Computed values

the hcp Ru (11-22)[1-100] symmetrical tilt grain boundary containing N (interstitial segregant, 4.23 atoms/nm² of boundary) was studied in r2SCAN meta-GGA, where its shortest N-Ru distance equals 1.90 Å, its Bader charge of the N solute equals -1.07 e and its expansion normal to the boundary, relative to the clean one equals 0.22 Å.